DFT results

crystal & space group & method & V/N [A^3/atom] \\
\hline
hexagonal Rh3Zn & P6_3/mmc & LDA & 13.2 \\
MoAlB4 & P6/mmm & rSCAN & 8.5 \\
monoclinic GaAlBSb3 & Cm & PBEsol & 25.1 \\
trigonal WV3N4 & P3m1 & PET-OMat-S (machine-learned potential) & 11.2 \\